Calculated properties

| Crystal | Case | Functional | Remark | E_ads for reactive adsorption from the gas phase (negative if exothermic) [eV] |
|---|---|---|---|---|
| butanal adsorbed on Si(100)-(2×1), with one H on each dimer atom | coverage 0.85 per nm², reacted: C4H9O (with H from the surface, on Si) | ωB97M-V//r2SCAN+rVV10 | not checked against measurements; other products may be lower | -1.95 |